We ran DFT (r2SCAN) on migration of the He interstitial in rutile GeO₂ (path: the lowest for long-range travel along one line, charge 0) (remark: not checked against measurements) and found that its migration energy is 0.16 eV, its volume of migration, defined as +∂Em/∂p is 0.5 Å3, its rate of change of the diffusion barrier with equibiaxial tensile strain in the (001) plane is -20 meV/% and its dE_m/dε (uniaxial stress ∥ [100], tensile ε > 0) is -5 meV/%.